Simulation summary

At the DFT-PBE level, Co1 Si1 V1 in F-43m (remark: doubtful) shows a mean electronic relative permittivity of 28.26.
According to DFT-PBEsol, ordered Hf0.5Zr0.5O2 in Pban has a mean electronic relative permittivity of 5.368 and a long-wavelength refractive index (mean over directions) of 2.317.
At the DFT-PBEsol level, ordered Sc0.5In0.5N in Pmm2 shows a mean electronic relative permittivity of 9.595 and a long-wavelength refractive index (mean over directions) of 3.098.
Measurements on ZnF2 (P42/mnm) find a refractive index of 1.497 (rutile, single crystal). At the r²SCAN+D4 level, tetragonal zinc(II) fluoride shows a mean electronic relative permittivity of 2.418, a long-wavelength refractive index (mean over directions) of 1.555 and a birefringence (extraordinary less ordinary index) of 0.032.
According to DFT-PBEsol, ordered Sn0.25Si0.75O2 in P2 has a mean electronic relative permittivity of 3.832 and a long-wavelength refractive index (mean over directions) of 1.957.
According to DFT-PBE, B4 N1 P3 in P-43m (remark: doubtful) has a mean electronic relative permittivity of 9.013.
At the DFT-PBEsol level, S5 Te4 in P1 (remark: doubtful) shows a mean electronic relative permittivity of 16.27 and a long-wavelength refractive index (mean over directions) of 4.034.
According to DFT-PBE, ordered K2NaAlAs1.5P0.5 in Cm has a mean electronic relative permittivity of 6.517 and a long-wavelength refractive index (mean over directions) of 2.553.
At the DFT-PBEsol level, F2 N2 Rb1 Re1 in C2/c (remark: doubtful) shows a mean electronic relative permittivity of 6.522.
Measurements on PbTe (Fm-3m) find an electronic permittivity of 33 (300 K) and a refractive index of 5.5 (infrared, over 3.5-40 um). At the DFT-PBEsol level, rock-salt PbTe in Fm-3m (remark: doubtful) shows a mean electronic relative permittivity of 29.96 and a long-wavelength refractive index (mean over directions) of 5.474.
At the DFT-PBEsol level, ellisite (Tl3AsS3) in R3m (remark: doubtful) shows a mean electronic relative permittivity of 11.35 and a long-wavelength refractive index (mean over directions) of 3.370.
At the DFT-PBE level, Ba3 O9 Ti1 Zr2 in P-3m1 shows a mean electronic relative permittivity of 5.359, a long-wavelength refractive index (mean over directions) of 2.315 and a birefringence (extraordinary less ordinary index) of -0.003.